{"formula": "Cu3Mg2SbO6", "sg": "R-3c, rhombohedral", "xc": "the Bethe-Salpeter equation for an X-ray absorption spectrum (on r²SCAN's bands)", "BSE absorption cross-section at the first O K-edge peak [Mb]": 1.50}
{"formula": "(NO)(PF6)", "sg": "R3", "xc": "the Bethe-Salpeter equation for an X-ray absorption spectrum (on r²SCAN's bands)", "BSE absorption cross-section at the first O K-edge peak [Mb]": 10.56}
{"formula": "(OF2)(PF5)", "sg": "Amm2, orthorhombic", "xc": "the Bethe-Salpeter equation for an X-ray absorption spectrum (on r²SCAN's bands)", "BSE absorption cross-section at the first O K-edge peak [Mb]": 9.72}
{"formula": "(O2)NbF6", "sg": "Immm, orthorhombic", "xc": "the Bethe-Salpeter equation for an X-ray absorption spectrum (on r²SCAN's bands)", "BSE absorption cross-section at the first O K-edge peak [Mb]": 6.02}
{"formula": "TaOCl3", "sg": "P42/mnm", "case": "element: O", "xc": "the Bethe-Salpeter equation for an X-ray absorption spectrum (on r²SCAN's bands)", "BSE absorption cross-section at the first O K-edge peak [Mb]": 3.22}
{"formula": "Ca2(O2)F2", "sg": "P21/m, monoclinic", "xc": "the Bethe-Salpeter equation for an X-ray absorption spectrum (on r²SCAN's bands)", "BSE absorption cross-section at the first O K-edge peak [Mb]": 5.32}
{"formula": "Ru2OCl6", "sg": "C2/m, monoclinic", "xc": "the Bethe-Salpeter equation for an X-ray absorption spectrum (on r²SCAN's bands)", "BSE absorption cross-section at the first O K-edge peak [Mb]": 5.57}
{"formula": "CuGaOS", "sg": "P21/c", "xc": "the Bethe-Salpeter equation for an X-ray absorption spectrum (on r²SCAN's bands)", "BSE absorption cross-section at the first O K-edge peak [Mb]": 2.25}
{"formula": "CaAl3NOF12", "sg": "R3m, rhombohedral", "xc": "the Bethe-Salpeter equation for an X-ray absorption spectrum (on r²SCAN's bands)", "BSE absorption cross-section at the first O K-edge peak [Mb]": 10.03}
{"formula": "Cs2Nb(O2)F5", "sg": "Fmm2, orthorhombic", "xc": "the Bethe-Salpeter equation for an X-ray absorption spectrum (on r²SCAN's bands)", "BSE absorption cross-section at the first O K-edge peak [Mb]": 6.33}
{"formula": "AlNOF4", "sg": "Cmcm, orthorhombic", "xc": "the Bethe-Salpeter equation for an X-ray absorption spectrum (on r²SCAN's bands)", "BSE absorption cross-section at the first O K-edge peak [Mb]": 8.35}
{"formula": "ScRuNOF6", "sg": "Imm2", "xc": "the Bethe-Salpeter equation for an X-ray absorption spectrum (on r²SCAN's bands)", "BSE absorption cross-section at the first O K-edge peak [Mb]": 6.80}
{"formula": "Li3(O2)F", "sg": "R-3m, rhombohedral", "xc": "the Bethe-Salpeter equation for an X-ray absorption spectrum (on r²SCAN's bands)", "BSE absorption cross-section at the first O K-edge peak [Mb]": 5.74}
{"formula": "cubic zirconia", "xc": "the Bethe-Salpeter equation for an X-ray absorption spectrum (on r²SCAN's bands)", "BSE absorption cross-section at the first O K-edge peak [Mb]": 1.79}
{"formula": "WOF6", "sg": "Cm, monoclinic", "xc": "the Bethe-Salpeter equation for an X-ray absorption spectrum (on r²SCAN's bands)", "BSE absorption cross-section at the first O K-edge peak [Mb]": 4.05}
{"formula": "Ca4(O2)F6", "sg": "Cmmm, orthorhombic", "xc": "the Bethe-Salpeter equation for an X-ray absorption spectrum (on r²SCAN's bands)", "BSE absorption cross-section at the first O K-edge peak [Mb]": 5.42}
{"formula": "Cu(CO)(HF)(BF4)", "sg": "P21/m", "xc": "the Bethe-Salpeter equation for an X-ray absorption spectrum (on r²SCAN's bands)", "BSE absorption cross-section at the first O K-edge peak [Mb]": 7.15}
{"formula": "Cs(OF2)(PF6)", "sg": "P-1, triclinic", "xc": "the Bethe-Salpeter equation for an X-ray absorption spectrum (on r²SCAN's bands)", "remark": "at one of O's 2 sites", "BSE absorption cross-section at the first O K-edge peak [Mb]": 10.29}
{"formula": "Cu(CO2)(BF4)", "sg": "C2, monoclinic", "xc": "the Bethe-Salpeter equation for an X-ray absorption spectrum (on r²SCAN's bands)", "BSE absorption cross-section at the first O K-edge peak [Mb]": 5.90}
{"formula": "(NO)F·3HF", "sg": "R3, rhombohedral", "xc": "the Bethe-Salpeter equation for an X-ray absorption spectrum (on r²SCAN's bands)", "BSE absorption cross-section at the first O K-edge peak [Mb]": 9.88}
{"formula": "K5(O2)Br3", "sg": "C2/m, monoclinic", "xc": "the Bethe-Salpeter equation for an X-ray absorption spectrum (on r²SCAN's bands)", "BSE absorption cross-section at the first O K-edge peak [Mb]": 5.42}
{"formula": "Sr8Bi4OF2", "sg": "I4/mmm, tetragonal", "xc": "the Bethe-Salpeter equation for an X-ray absorption spectrum (on r²SCAN's bands)", "BSE absorption cross-section at the first O K-edge peak [Mb]": 2.58}
{"formula": "RuCO3", "sg": "R-3c, rhombohedral", "xc": "the Bethe-Salpeter equation for an X-ray absorption spectrum (on r²SCAN's bands)", "BSE absorption cross-section at the first O K-edge peak [Mb]": 1.85}
{"formula": "strontium peroxide (SrO2)", "sg": "I4/mmm, tetragonal", "xc": "the Bethe-Salpeter equation for an X-ray absorption spectrum (on r²SCAN's bands)", "BSE absorption cross-section at the first O K-edge peak [Mb]": 5.54}
{"formula": "CuNOF4", "sg": "Cc, monoclinic", "xc": "the Bethe-Salpeter equation for an X-ray absorption spectrum (on r²SCAN's bands)", "BSE absorption cross-section at the first O K-edge peak [Mb]": 9.73}
{"formula": "CsBiO3", "sg": "P63/mmc, hexagonal", "xc": "the Bethe-Salpeter equation for an X-ray absorption spectrum (on r²SCAN's bands)", "BSE absorption cross-section at the first O K-edge peak [Mb]": 3.02}
{"formula": "(NO)(BF3)(B2F7)", "sg": "P1, triclinic", "xc": "the Bethe-Salpeter equation for an X-ray absorption spectrum (on r²SCAN's bands)", "BSE absorption cross-section at the first O K-edge peak [Mb]": 10.04}
{"formula": "La3CuO6", "sg": "P2/m, monoclinic", "xc": "the Bethe-Salpeter equation for an X-ray absorption spectrum (on r²SCAN's bands)", "remark": "at one of O's 2 sites", "BSE absorption cross-section at the first O K-edge peak [Mb]": 1.61}
{"formula": "CaP3NOF18", "sg": "P1", "case": "element: O", "xc": "the Bethe-Salpeter equation for an X-ray absorption spectrum (on r²SCAN's bands)", "BSE absorption cross-section at the first O K-edge peak [Mb]": 9.17}
{"formula": "Ca2(O2)Cl2", "sg": "P-3m1, trigonal", "xc": "the Bethe-Salpeter equation for an X-ray absorption spectrum (on r²SCAN's bands)", "BSE absorption cross-section at the first O K-edge peak [Mb]": 5.29}
{"formula": "Ba2Hf2(O2)F10", "sg": "C2/m", "xc": "the Bethe-Salpeter equation for an X-ray absorption spectrum (on r²SCAN's bands)", "BSE absorption cross-section at the first O K-edge peak [Mb]": 5.77}
{"formula": "K4(O2)Br2", "sg": "I4/mmm, tetragonal", "xc": "the Bethe-Salpeter equation for an X-ray absorption spectrum (on r²SCAN's bands)", "BSE absorption cross-section at the first O K-edge peak [Mb]": 5.39}